Calculated properties

RPBE-D3(0) on r2SCAN+rVV10 geometries predicts that one Se atom on free-standing monolayer 1H-WSe2 with two Se vacancies, one in each face and as close as they can be (at the transition state for permeation) (remark: bonds of the sheet break open; changing places with one of the sheet's atoms may be far easier) has a net spin moment of 2 μB.
hybrid DFT (HSE06) predicts that an O vacancy with added S near the interface of amorphous SiO2 on amorphous InGaZnO4 (1.6 Å into the amorphous SiO2 from interface 1) (remark: one site in one model) has a net spin moment (charge state +1) of 1 μB, a length of the S atom's shortest bond, to Si (charge state +1) of 2.209 Å, an intrinsic atomic orbital (IAO) charge of the S atom (charge state +1) of -0.02 e and a largest Hirshfeld spin of one atom, on S (charge state +1) of 0.73 μB.
hybrid DFT (HSE06) gives oxygen-vacancy–nitrogen complex near the interface of an amorphous La2O3 film on amorphous SiO2 (1.8 Å from interface 1 on the amorphous La2O3 side) (remark: one site in one model; the passivant doesn't stay bonded at the defect; the defect moves or rebonds away from this site; its depth differs with its charge) a net spin moment (charge state +5) of 0.00 μB, a length of the N atom's shortest bond, to O (charge state +5) of 1.229 Å and an intrinsic atomic orbital (IAO) charge of the N atom (charge state +5) of 0.31 e.
hybrid DFT (HSE06) gives defect complex of C_O and H near the interface of amorphous HfO2 on amorphous InGaZnO4 (3.1 Å from interface 1 on the amorphous InGaZnO4 side) (remark: one site in one model; the passivant doesn't stay bonded at the defect; its depth differs with its charge) a net spin moment (charge state +7) of 0.00 μB.
hybrid DFT (HSE06) gives a Si vacancy with added H near the interface of nitrided SiO2 on 4H-SiC(11-20) (depth 2.2 Å in 4H-SiC, interface 1) (remark: one site in one model) a net spin moment (charge state -3) of 0.00 μB, a length of the H atom's shortest bond, to C (charge state -3) of 1.100 Å and an intrinsic atomic orbital (IAO) charge of the H atom (charge state -3) of 0.25 e.
hybrid DFT (HSE06) predicts that the Ga_Si substitutional defect near the SiO2/GaN interface, polar-face model (interface 2 between GaN (N face, (000-1)) and amorphous SiO2, 5.7 Å into the SiO2, 4 O nearest neighbours) (remark: one site in one model) has a net spin moment (charge state -1) of 0.00 μB, a length of the Ga atom's shortest bond, to O (charge state -1) of 1.805 Å and an intrinsic atomic orbital (IAO) charge of the Ga atom (charge state -1) of 1.23 e.
hybrid DFT (HSE06) gives the nitrogen vacancy with an added sulfur atom near the interface of Si3N4 deposited on the polar faces of GaN (1.4 Å from the Si3N4/Ga-face GaN(0001) interface (interface 1), on the GaN side) (remark: one site in one model) a net spin moment (charge state -1) of 0.00 μB, a length of the S atom's shortest bond, to Ga (charge state -1) of 2.191 Å and an intrinsic atomic orbital (IAO) charge of the S atom (charge state -1) of -0.14 e.
hybrid DFT (HSE06) gives an O vacancy plus F close to the interface between Al2O3 and the (0001) face of GaN (1.1 Å into amorphous Al2O3 from interface 2 (N face, (000-1), of GaN)) (remark: one site in one model) a net spin moment (charge state +1) of 0.00 μB, a length of the F atom's shortest bond, to Al (charge state +1) of 1.765 Å and an intrinsic atomic orbital (IAO) charge of the F atom (charge state +1) of -0.47 e.
hybrid DFT (HSE06) predicts that an oxygen vacancy with F added, close to the interface between Al2O3 and In-terminated InP(001) (0.1 Å into the amorphous Al2O3 from interface 1, the upper cation-terminated (001) face of InP against Al2O3) (remark: one site in one model) has a net spin moment (charge state 0) of 1 μB, a length of the F atom's shortest bond, to Al (charge state 0) of 1.731 Å, an intrinsic atomic orbital (IAO) charge of the F atom (charge state 0) of -0.52 e and a largest Hirshfeld spin of one atom, on In (charge state 0) of 0.45 μB.
rev-vdW-DF2 on r2SCAN+rVV10 geometries gives one H2 molecule on free-standing graphene with a trivacancy (physisorbed) (remark: the molecule can also react with the sheet) a net spin moment of 1 μB.
hybrid DFT (HSE06) predicts that a V_O defect in the vicinity of the interface between HfO2 and the In-terminated (001) surface of InP (1.2 Å into the amorphous HfO2 from interface 1, the upper cation-terminated (001) face of InP against HfO2, at a site bonded to 2 Hf + 1 In) (remark: one site in one model) has a net spin moment (charge state 0) of 0.00 μB and a shortest distance across the vacancy, In-Hf (charge state 0) of 3.12 Å.
rev-vdW-DF2 on r2SCAN+rVV10 geometries predicts that one H atom on free-standing graphene with a 55-77 Stone-Wales defect (atom at the site where it lands) (remark: the spin state depends on the k-mesh) has a net spin moment of 0.00 μB.
hybrid DFT (HSE06) gives a Si vacancy near the interface of a HfO2/SiO2 stack on Si(110) (in Si, 6.5 Å from interface 1 (upper Si(110) face in contact with SiO2), site coordinated by 4 Si) (remark: one site in one model) a net spin moment (charge state +1) of 1 μB, a shortest distance across the vacancy, Si-Si (charge state +1) of 2.72 Å and a largest Hirshfeld spin of one atom, on Si (charge state +1) of 0.43 μB.
hybrid DFT (HSE06) gives an adatom of Ni on free-standing monolayer MoS2 (2H) under 2% biaxial tension (remark: such sites, shapes and spins missed their lab check) a net spin moment (charge +1) of 1 μB, a distance from the Ni atom to its nearest neighbour, S (charge +1) of 2.25 Å, a height of the Ni atom above the sheet's outer atomic plane (charge +1) of 1.22 Å, a Bader charge of the Ni atom (charge +1) of 0.64 e, a net spin moment (charge 0) of 0.0 μB and a distance from the Ni atom to its nearest neighbour, S (charge 0) of 2.12 Å.
hybrid DFT (HSE06) gives Zn_Hf near the a-HfO2/a-InGaZn4O7 interface (7-coordinated site (all O) in amorphous HfO2, 1.0 Å away from interface 2) (remark: one site in one model) a net spin moment (charge state -1) of 1 μB, a length of the Zn atom's shortest bond, to O (charge state -1) of 1.973 Å, an intrinsic atomic orbital (IAO) charge of the Zn atom (charge state -1) of 1.52 e and a largest Hirshfeld spin of one atom, on O (charge state -1) of 0.50 μB.
hybrid DFT (HSE06) gives an O vacancy with added H near the interface of monoclinic HfO2(001) on amorphous SiO2 (0.7 Å into the monoclinic HfO2 from interface 1) (remark: one site in one model; the passivant doesn't stay bonded at the defect; its depth differs with its charge) a net spin moment (charge state +2) of 1 μB, a length of the H atom's shortest bond, to O (charge state +2) of 0.968 Å, an intrinsic atomic orbital (IAO) charge of the H atom (charge state +2) of 0.43 e and a largest Hirshfeld spin of one atom, on Hf (charge state +2) of 0.36 μB.